Simulation summary

InS, sheet, +3% uniaxial strain along a shortest lattice vector by r2SCAN+D3(BJ) -> E_vac − E_CBM 4.42 eV
ZrSnS4, sheet by WC -> E_vac − E_CBM 6.30 eV
Zr3S5Te, sheet by DFT-PBE -> E_vac − E_CBM 5.09 eV
SnSSe, sheet, ε_biax = +2.4% in plane by DFT-r2SCAN (remark: doubtful) -> E_vac − E_CBM 5.19 eV
ordered Hf0.5Zr0.5S2, sheet by DFT-HSE06 -> E_vac − E_CBM 5.07 eV
Pb2SeS, sheet by rev-vdW-DF2 -> E_vac − E_CBM 3.10 eV
BiSbSeTe2, sheet, ε_biax = +2% in plane by r2SCAN+D3(BJ) (remark: doubtful) -> E_vac − E_CBM 4.62 eV
WS2, sheet, +3% biaxial strain in its plane by DFT-r2SCAN -> E_vac − E_CBM 4.55 eV
germanium monoselenide (GeSe), sheet by rev-vdW-DF2 -> E_vac − E_CBM 3.58 eV
ordered WSe1.5Te0.5, sheet by HSE06@PBE (remark: doubtful) -> E_vac − E_CBM 3.01 eV
ReNbS2Te2, sheet by PW91 (remark: doubtful) -> E_vac − E_CBM 3.60 eV
ordered SnGePI0.5Br0.5, sheet by DFT-r2SCAN (remark: doubtful) -> E_vac − E_CBM 4.21 eV